Computed values

Rb2HgGa2Cl6 (P-1) by r²SCAN+rVV10 => energy above hull 77 meV/atom, cohesive energy 3.02 eV/atom, density 3.29 g/cm³, formation energy with spin-orbit coupling -1.522 eV/atom
C₈H₂₄AsInSi₂ (P1̄) by r²SCAN+rVV10 => energy of formation -0.19 eV per atom
Cs₇O₂Br₃ (I4/mmm) by r²SCAN+rVV10 => energy above hull 57 meV/atom, cohesive energy 2.90 eV/atom, density 4.23 g/cm³
GdZnSbO (P4/nmm) by r2SCAN => energy of formation -1.84 eV per atom
SrCdOSe (P63mc) by r2SCAN => r2SCAN gap without the coupling 1.97 eV
Ra₂YB₂O₆Cl (P2₁/m) by r2SCAN => energy of formation -3.15 eV per atom
Li₂CsI₃ (P4̄m2) by r²SCAN shifted to the HSE06 gap + spin-orbit coupling => onset of direct absorption at 1 per μm 4.96 eV, theoretical onset above band gap 0.10 eV, onset of direct absorption at 10 per μm 5.69 eV, direct absorption at 589 nm 0.00 per μm, efficiency of an ideal solar cell 0.5 μm thick by direct absorption 0.0 %
Fe3Rh4Ga (P4/mmm) by r2SCAN => interband ε2 (0.5 eV) 23, interband ε2 (0.75 eV) 19, interband ε2 (1 eV) 19, interband ε2 (1.25 eV) 25, interband ε2 (1.5 eV) 28, interband ε2 (2 eV) 27
AlCu₂Pd₅ (Pbam) by r2SCAN => unscreened plasma energy of free electrons 4.56 eV, least unscreened plasma energy over polarisations 4.19 eV, plasmonic quality −ε1/ε2 at 633 nm 0.48, sunlight absorbed by an opaque piece 34 %, daylight through a 10 nm film 27 %, width of hyperbolic range 0.00 eV
SnIr₅Mg₂Si₂ (P4/mbm) by r2SCAN => field gradient Vzz (Mg) 0.91 ×10²¹ V/m², field gradient's asymmetry (Mg) 0.55, quadrupole coupling size (Mg) 4.36 MHz, highest NQR line (Mg) 1.24 MHz, field gradient Vzz (Sn) 3.96 ×10²¹ V/m², field gradient's asymmetry (Sn) 0.00
Ag5CdCl12 (P-1) by r²SCAN+rVV10 => electrons per atom (filled shells, Ag 4d) 9.5, band centre from the valence band top (filled shells, Ag 4d) -3.28 eV, electrons per atom (filled shells, Cd 4d) 10, band centre from the valence band top (filled shells, Cd 4d) -7.31 eV, electrons per atom (filled shells, Cl 3p) 5.5, band centre from the valence band top (filled shells, Cl 3p) -2.47 eV
Hf3Zr2Ni2 (C2/m) by r2SCAN => elastic constant (C44) 41.5 GPa, elastic constant (C55) 36.6 GPa, elastic constant (C66) 45.2 GPa, elastic constant (C15) 1.3 GPa, elastic constant (C25) -3.1 GPa, elastic constant (C35) -7.9 GPa
CrMn22C6 (Fm-3m) by r2SCAN => volume 10.5 Å³ per atom
RbAuC2 (P4/mmm) by r²SCAN shifted to the HSE06 gap + spin-orbit coupling => refractive index at long wavelengths 1.98, electronic permittivity 3.93, refractive index at 589 nm 2.13, birefringence at long wavelengths 0.712, birefringence at 589 nm 0.952, onset of direct absorption at 1 per μm 2.86 eV
NbCsCl₆ (C2/c) by r²SCAN+rVV10 => quadrupole coupling size (Nb) 3.06 MHz, highest NQR line (Nb) 0.506 MHz
Sc2Co3Si5 (C2/c) by r2SCAN => volume 13.6 Å³ per atom